Formula  Space group  System  Functional  Remark  Result
V4Ge3Sn  R3m  -  PET-OMat-S (machine-learned potential)  -  ΔH_f 0.07 eV per atom
CuSnF6  P-1  -3% uniaxial strain along [010]  PBEsol+DMFT  -  largest screened d-shell local moment in the paramagnetic phase 0.970 Bohr magnetons; maximum instantaneous local moment of a d shell 0.987 Bohr magnetons
SrZnSn  P63/mmc  -  HSE06  -  density of states N(E) averaged over approximately E_F ± 0.2 eV 0.139 states/eV per atom; Voigt–Reuss–Hill shear modulus 32.80 GPa; Young's modulus (Voigt–Reuss–Hill average) 77.59 GPa; ν_H 0.183; longitudinal acoustic velocity (polycrystalline average) 4.001 km/s; transverse elastic wave velocity in the polycrystal 2.493 km/s
SrPt4Ag  F-43m  -  N12-SX  -  calculated bandgap energy 0.00 eV
Ga3Al5As4P4  R3m  -  PET-OMAD-S (machine-learned potential)  -  atomic volume 21.5 Å³/atom
PdCu5  P-62m  -  r²SCAN+D3(BJ)-ATM  -  density of states N(E) averaged over approximately E_F ± 0.2 eV 0.329 states/eV per atom
Sn2Ge3S2Se3  R3m  -2.25% uniaxial strain along [0001]  MACE-MPA-0 (machine-learned potential)  -  energy difference ΔE with respect to the unstrained lattice 0.364 meV/atom; uniaxial stress (tension positive) -0.194 GPa
LaB2C2  P4/mbm  -  LDA  doubtful: it includes the strain energy of another functional's geometry  ΔH_f -0.46 eV per atom
TiTaMnIr  F-43m  -  MACE-MPA-0 (machine-learned potential)  -  Voigt–Reuss–Hill shear modulus 86.13 GPa; Young's modulus (Voigt–Reuss–Hill average) 227.6 GPa; C11 321.8 GPa; C12 157.6 GPa; C44 88.91 GPa; ν_H 0.321
CoCu2In2  P3m1  -  HSE06  doubtful  atomic volume 17.1 Å³/atom
Sc6NiRu2Ir3  C2/m  +3% uniaxial strain along [010], other dimensions held  r2SCAN  without LO-TO splitting  highest optical phonon frequency at Γ 277 cm⁻¹
NiAuSn2  P-3m1  -  LDA  -  atomic volume 18.8 Å³/atom
Ba2V3O9  P2_1  +1% biaxial strain in the (001) plane, other dimensions held  PBEsol  -  lowest zone-center optical phonon frequency (negative if imaginary) 49.89 cm⁻¹
Ba2CuO3  Immm  +1% uniaxial strain along [001]  PBEsol  -  lowest zone-center optical phonon frequency (negative if imaginary) 88.37 cm⁻¹
Cu3PS4  I-42m  -  r2SCAN  -  harmonic mean of the directional hole effective masses 0.483 m0
AgBS2  I-42d  -  r2SCAN  doubtful  harmonic mean of the directional hole effective masses 0.817 m0